DFT results

Compound	Symmetry	Theory	Remark	Result
tetragonal MoPt₄	I4/m	PET-OMat-S (machine-learned potential)	-	elastic stiffness coefficient c44 136.6 GPa; Poisson's ratio (Voigt–Reuss–Hill average) 0.328; longitudinal sound speed in the polycrystalline material 4.560 km/s; transverse elastic wave velocity in the polycrystal 2.307 km/s; Debye temperature (elastic) 309.1 K
trigonal InAlBP₃	P3m1	PBEsol	-	elastic stiffness coefficient c44 38.29 GPa; Poisson's ratio (Voigt–Reuss–Hill average) 0.283; theoretical Vickers hardness (H_v, empirical model) 6.695 GPa; longitudinal sound speed in the polycrystalline material 6.385 km/s; transverse elastic wave velocity in the polycrystal 3.513 km/s; Debye temperature (elastic) 437.5 K
hexagonal Y₃NiSn₅	P-62m	MACE-MPA-0 (machine-learned potential)	doubtful: the cell is unstable against strain in DFT	elastic stiffness coefficient c44 24.80 GPa; Poisson's ratio (Voigt–Reuss–Hill average) 0.420
tetragonal Ra₂TeH₂	I4/mmm	vdW-DF2	-	elastic stiffness coefficient c44 12.71 GPa; Poisson's ratio (Voigt–Reuss–Hill average) 0.276; longitudinal sound speed in the polycrystalline material 2.761 km/s; transverse elastic wave velocity in the polycrystal 1.537 km/s; Debye temperature (elastic) 161.1 K
rhombohedral TlAsTe₂	R3m	PBEsol	-	elastic stiffness coefficient c44 23.97 GPa; Poisson's ratio (Voigt–Reuss–Hill average) 0.282; longitudinal sound speed in the polycrystalline material 2.963 km/s; transverse elastic wave velocity in the polycrystal 1.633 km/s; Debye temperature (elastic) 175.2 K
tetragonal Y₅Pd₄In	P4/mmm	MACE-MPA-0 (machine-learned potential)	-	elastic stiffness coefficient c44 29.77 GPa; Poisson's ratio (Voigt–Reuss–Hill average) 0.322; longitudinal sound speed in the polycrystalline material 3.967 km/s; transverse elastic wave velocity in the polycrystal 2.034 km/s; Debye temperature (elastic) 239.0 K
Zr3N	R-3c	MACE-MPA-0 (machine-learned potential)	-	elastic stiffness coefficient c44 60.04 GPa; Poisson's ratio (Voigt–Reuss–Hill average) 0.319; longitudinal sound speed in the polycrystalline material 5.646 km/s; transverse elastic wave velocity in the polycrystal 2.913 km/s; Debye temperature (elastic) 369.1 K
HfTe4	P4/mcc	PET-OMat-S (machine-learned potential)	-	elastic stiffness coefficient c44 12.87 GPa; Poisson's ratio (Voigt–Reuss–Hill average) 0.182; longitudinal sound speed in the polycrystalline material 2.644 km/s; transverse elastic wave velocity in the polycrystal 1.648 km/s; Debye temperature (elastic) 168.2 K
tetragonal Ti₄Nb₃	I4/mmm	MACE-MPA-0 (machine-learned potential)	doubtful: it relaxed to a cell whose proportions differ from the given one's by over 8%	elastic stiffness coefficient c44 20.62 GPa; Poisson's ratio (Voigt–Reuss–Hill average) 0.401; longitudinal sound speed in the polycrystalline material 4.448 km/s; transverse elastic wave velocity in the polycrystal 1.811 km/s; Debye temperature (elastic) 234.4 K
cubic MgPtCuIn	F-43m	PBEsol	-	elastic stiffness coefficient c44 71.60 GPa; Poisson's ratio (Voigt–Reuss–Hill average) 0.389
rhombohedral In₅Al₂N₃As₄	R3m	PET-OMat-S (machine-learned potential)	-	elastic stiffness coefficient c44 27.49 GPa; Poisson's ratio (Voigt–Reuss–Hill average) 0.307; theoretical Vickers hardness (H_v, empirical model) 4.748 GPa
tetragonal Cu₂CrS₄	P-42m	r2SCAN+rVV10	-	elastic stiffness coefficient c44 8.37 GPa; Poisson's ratio (Voigt–Reuss–Hill average) 0.262
rhombohedral V₇Fe₆	R-3m	PET-OMat-S (machine-learned potential)	-	elastic stiffness coefficient c44 58.92 GPa; Poisson's ratio (Voigt–Reuss–Hill average) 0.317; longitudinal sound speed in the polycrystalline material 5.979 km/s; transverse elastic wave velocity in the polycrystal 3.098 km/s; Debye temperature (elastic) 449.0 K
rhombohedral IrPt₂AgO₆	R3	SevenNet-0 (machine-learned potential)	-	elastic stiffness coefficient c44 28.66 GPa; Poisson's ratio (Voigt–Reuss–Hill average) 0.399; longitudinal sound speed in the polycrystalline material 3.831 km/s; transverse elastic wave velocity in the polycrystal 1.572 km/s; Debye temperature (elastic) 231.8 K
Pt2Ni3Cu5	P-6m2	EAM (force field)	-	elastic stiffness coefficient c44 34.36 GPa; Poisson's ratio (Voigt–Reuss–Hill average) 0.357
Sc9Al3O2	P-3m1	MACE-MPA-0 (machine-learned potential)	-	elastic stiffness coefficient c44 42.65 GPa; Poisson's ratio (Voigt–Reuss–Hill average) 0.233
Hg4ZnSe2Te3	R3m	Stillinger-Weber (force field)	-	elastic stiffness coefficient c44 15.76 GPa; Poisson's ratio (Voigt–Reuss–Hill average) 0.345; longitudinal sound speed in the polycrystalline material 3.003 km/s; transverse elastic wave velocity in the polycrystal 1.460 km/s; Debye temperature (elastic) 157.0 K
tetragonal AgIn₅Se₈	P-42m	PBEsol	-	elastic stiffness coefficient c44 18.37 GPa; Poisson's ratio (Voigt–Reuss–Hill average) 0.289; longitudinal sound speed in the polycrystalline material 3.002 km/s; transverse elastic wave velocity in the polycrystal 1.634 km/s; Debye temperature (elastic) 179.4 K
hexagonal Sc₂Mn₃Ge	P6₃/mmc	MACE-MPA-0 (machine-learned potential)	-	elastic stiffness coefficient c44 47.97 GPa; Poisson's ratio (Voigt–Reuss–Hill average) 0.331; longitudinal sound speed in the polycrystalline material 5.521 km/s; transverse elastic wave velocity in the polycrystal 2.775 km/s; Debye temperature (elastic) 377.4 K
rhombohedral Sc₂SiS	R-3m	PET-OMat-S (machine-learned potential)	-	elastic stiffness coefficient c44 70.47 GPa; Poisson's ratio (Voigt–Reuss–Hill average) 0.283; longitudinal sound speed in the polycrystalline material 6.388 km/s; transverse elastic wave velocity in the polycrystal 3.513 km/s; Debye temperature (elastic) 436.0 K
hexagonal Zr₆VSb₂	P-62m	MACE-MPA-0 (machine-learned potential)	-	elastic stiffness coefficient c44 67.76 GPa; Poisson's ratio (Voigt–Reuss–Hill average) 0.294; longitudinal sound speed in the polycrystalline material 4.889 km/s; transverse elastic wave velocity in the polycrystal 2.643 km/s; Debye temperature (elastic) 314.5 K
tetragonal Cs₂TeI₄	I4/mmm	SevenNet-l3i5 (machine-learned potential)	-	elastic stiffness coefficient c44 3.33 GPa; Poisson's ratio (Voigt–Reuss–Hill average) 0.274; longitudinal sound speed in the polycrystalline material 1.719 km/s; transverse elastic wave velocity in the polycrystal 0.960 km/s; Debye temperature (elastic) 83.38 K
hexagonal Mn₅Si	P-62m	PET-OMat-S (machine-learned potential)	-	elastic stiffness coefficient c44 59.43 GPa; Poisson's ratio (Voigt–Reuss–Hill average) 0.304; longitudinal sound speed in the polycrystalline material 5.430 km/s; transverse elastic wave velocity in the polycrystal 2.880 km/s; Debye temperature (elastic) 430.8 K
V3Ru4Ni	I4/mmm	SevenNet-l3i5 (machine-learned potential)	-	elastic stiffness coefficient c44 70.23 GPa; Poisson's ratio (Voigt–Reuss–Hill average) 0.379; longitudinal sound speed in the polycrystalline material 5.824 km/s; transverse elastic wave velocity in the polycrystal 2.570 km/s; Debye temperature (elastic) 364.0 K
rhombohedral La₄Hf₃O₁₂	R-3	MACE-MPA-0 (machine-learned potential)	-	elastic stiffness coefficient c44 74.59 GPa; highest phonon frequency at q = 0 for the cell used in the calculation 717.7 cm⁻¹; Poisson's ratio (Voigt–Reuss–Hill average) 0.287; longitudinal sound speed in the polycrystalline material 5.466 km/s; transverse elastic wave velocity in the polycrystal 2.987 km/s; Debye temperature (elastic) 413.7 K
tetragonal RbAuS₂	P4/mbm	PBEsol	-	elastic stiffness coefficient c44 10.11 GPa; Poisson's ratio (Voigt–Reuss–Hill average) 0.287; longitudinal sound speed in the polycrystalline material 2.821 km/s; transverse elastic wave velocity in the polycrystal 1.543 km/s; Debye temperature (elastic) 172.5 K
TiPtAu	I4mm	PET-MAD-S 1.6 (machine-learned potential)	-	elastic stiffness coefficient c44 70.36 GPa; Poisson's ratio (Voigt–Reuss–Hill average) 0.369
tetragonal Co₃PdNi₂	P4/mmm	EAM (force field)	-	elastic stiffness coefficient c44 102.2 GPa; Poisson's ratio (Voigt–Reuss–Hill average) 0.337; longitudinal sound speed in the polycrystalline material 5.255 km/s; transverse elastic wave velocity in the polycrystal 2.608 km/s; Debye temperature (elastic) 383.2 K
FeIrGa	P-62m	PET-OMat-S (machine-learned potential)	-	elastic stiffness coefficient c44 41.17 GPa; Poisson's ratio (Voigt–Reuss–Hill average) 0.354; longitudinal sound speed in the polycrystalline material 4.298 km/s; transverse elastic wave velocity in the polycrystal 2.041 km/s; Debye temperature (elastic) 282.3 K
tetragonal Y₂Pd₂Ga	P4/mbm	PET-OMAD-S (machine-learned potential)	-	elastic stiffness coefficient c44 43.81 GPa; Poisson's ratio (Voigt–Reuss–Hill average) 0.332; longitudinal sound speed in the polycrystalline material 4.255 km/s; transverse elastic wave velocity in the polycrystal 2.135 km/s; Debye temperature (elastic) 261.4 K
rhombohedral Ca₄MgIn₃	R-3m	PET-OMat-S (machine-learned potential)	-	elastic stiffness coefficient c44 15.78 GPa; highest phonon frequency at q = 0 for the cell used in the calculation 196.8 cm⁻¹; Poisson's ratio (Voigt–Reuss–Hill average) 0.258; longitudinal sound speed in the polycrystalline material 3.856 km/s; transverse elastic wave velocity in the polycrystal 2.201 km/s; Debye temperature (elastic) 236.8 K
rhombohedral Ge₄C	R-3m	PET-MAD-S 1.6 (machine-learned potential)	-	elastic stiffness coefficient c44 44.27 GPa; Poisson's ratio (Voigt–Reuss–Hill average) 0.251; theoretical Vickers hardness (H_v, empirical model) 7.663 GPa; longitudinal sound speed in the polycrystalline material 5.276 km/s; transverse elastic wave velocity in the polycrystal 3.041 km/s; Debye temperature (elastic) 381.4 K